Task: estimate the PBE0-D3(BJ) result for the gas-phase reaction GaH2(NMe2) → GaH + HNMe2 (remark: not checked against measurements).
Answer: one-step enthalpic barrier at 298 K 237.7 kJ/mol and one-step activation entropy at 298 K and 1 bar 14 J/(mol K)

Q: What does PBEsol on HSE06 geometries give for Al-site C neighboring an Al-site vacancy in sapphire (Al2O3) (q = -1, S = 1/2, approximately C1 symmetry)?
A: The combined contribution of all aluminum atoms to the net spin magnetisation is -0.01 electrons, the combined contribution of all carbon atoms to the net spin magnetisation is 0.00 electrons and the combined contribution of all oxygen atoms to the net spin magnetisation is 1.01 electrons.

Q: What does CCSD(T)//PBE0-D3(BJ) give for the gas-phase reaction SnCl3(NHMe) → SnCl3 + NHMe (remark: not checked against measurements)?
A: The BDE at 298 K is 276.4 kJ/mol.

Q: What does r²SCAN on r²SCAN+rVV10 geometries give for a surface Ir atom (bonded to 9 Ir, and to 2 C of the adsorbate; 1.0 Å below the adsorbate-free surface's top heavy atom) beside intact adsorbed hexafluorobutadiene on Ir(111), with a quarter layer of O in fcc hollows (2×2) (coverage 0.98 per nm²) (remark: at best metastable, as a reacted form is lower; a bond of the surface opens)?
A: The Ir Bader charge (ground state) is 0.07 e and the QTAIM charge of Ir in the presence of the core hole, including the hole's charge is -0.09 e.

Q: What does PBE0-D3(BJ) give for gaseous SeH(NHMe)?
A: The permanent electric dipole moment is 1.67 D, the HOMO level is -6.70 eV, the calculated ε_LUMO − ε_HOMO is 6.16 eV, the zero-point energy (ZPE) is 163.4 kJ/mol, the S°_298 is 298 J/(mol K) and the strongest infrared absorption peak, harmonic wavenumber is 2300 cm^-1.

Task: estimate the rev-vdW-DF2 result for the elementary step Al(N(CH3)2)2* + ScCl3* → Al(N(CH3)2)2Cl* + ScCl2* on Al3Sc(111) with mixed Al/Sc termination (remark: this method missed its lab check).
Answer: activation energy relative to the separately adsorbed reactants 0.95 eV

Task: estimate the rev-vdW-DF2 result for the reaction Rh(EtCp)(CO)2* → Rh(CO)2* + (EtCp)* on Rh(111) (remark: it probably has a faster way to split; DFT didn't follow the whole path).
Answer: stretched Rh-C bond length in the TS geometry (bond breaking) 2.94 Å, transition-state imaginary-mode wavenumber with immobile slab atoms, sign dropped 99 cm^-1, q_Bader(ads) at the TS -0.36 e and zero-point energy correction to the forward activation energy -0.13 eV

Q: What does vdW-DF2 give for Zr(NMe2)4 adsorbed on bare Ta(110) (molecular adsorption, coverage 0.81 nm⁻²) (remark: the same calculation in r2SCAN+rVV10 missed its lab check)?
A: The electronic adsorption energy ΔE_ads, exothermic negative is -1.76 eV.

Q: What does transition-state theory on optB88-vdW//r²SCAN+rVV10 give for the reaction Hf(NEtMe)4 → Hf(NEtMe)3* + NEtMe* (Hf(NEtMe)4 = tetrakis(ethylmethylamido)hafnium) at a full inhibitor layer of ethanol (bound by EtOH → C2H5O* + ½ H2; 4.7 per nm²), less one molecule per cell, on Cu (111), bare (at a gas pressure of 10 Pa, in a 1.48 nm² simulation cell) (remark: not checked against measurements; a product has no bond to the surface, and might desorb; from a constrained structure, not a true saddle; includes a rearrangement of the surface; the inhibitors move aside, over an unknown barrier; with estimated vibrations)?
A: The log10(k_−1/s⁻¹) for the reverse step at 250 °C is 3.1.

Task: estimate the RPBE ΔSCF on r²SCAN+rVV10 geometries result for an O atom (bonded to C and Hf) of intact adsorbed Hf(OMe)4 on bare Mo(110) (coverage 0.89 per nm²) (remark: not checked against measurements; the hole is probably overscreened in this small cell).
Answer: core-level O 1s binding-energy shift (relative to O bonded to C and Hf in gaseous Hf(OMe)4, after adding the adsorbate-free surface's work function) -0.80 eV

Task: estimate the LAK on r²SCAN geometries result for an O atom (of a hydroxyl; neighbours Ga at 1.90 Å (which has 4 O), In at 2.28 Å (6 O), In at 2.56 Å (7 O); H at 0.979 Å; 0.98 Å from the defect) at interstitial H (charge +1; as a hydroxyl; nearest metals Ga at 2.4 Å, In at 2.7 Å, Ga at 3.0 Å, Ga at 3.0 Å and In at 3.1 Å) in a-InGaO (In:Ga = 1:1) (remark: such values missed their lab check; a learned potential made the glass; the sign means little, as η is near 1).
Answer: ¹⁷O quadrupolar coupling constant C_Q -6.24 MHz and quadrupolar asymmetry parameter η_Q 0.91

Q: What does r²SCAN+rVV10 give for the reaction Si-O + H2O → Si-OH + H-O of one molecule with one Si-O bond in P2O5-SiO2 glass with an atomic ratio Si:P of 8:1 (model composition Si32P4O74) (single typical site, bond length 1.62 Å, target Si coordination: 4 O, leaving O coordination: 2 Si, bond angle at O: 137°, evaluated for the reaction product) (remark: the glass is a bond-switching model)?
A: The distance of the departing oxygen atom from the attacked silicon atom is 3.55 Å, the Si–O_mol distance at the attacked Si is 1.59 Å, the interatomic distance between the reacting molecule's O and the migrating H is 2.91 Å and the distance d(O–H) between the leaving and transferred atoms is 1.02 Å.